According to DFT-r2SCAN, LaTiRh2Al (I-4m2) has a wavelength of the dip in reflectivity of 580 nm and a reflectivity at the dip wavelength of 49 %.
At the DFT-r2SCAN level, Nb2Pd4Au3 (C2/m) shows a wavelength of the dip in reflectivity of 520 nm and a reflectivity at the dip wavelength of 52 %.